## BiInTe in Pbam
HSE results
computed minimum direct band gap: 0.77 eV
computed fundamental gap including spin–orbit effects: 0.25 eV

## ZrBeB in P63/mmc, (10-12) surface plane
r²SCAN results
γ_surf: 2.45 J/m2

## Hf3V2Ga6 in Pmmn, (001) surface plane
r²SCAN results
γ_surf: 1.80 J/m2

## TlBa16Cu15O24 in Cm
r2SCANh results
computed band gap Eg: 2.67 eV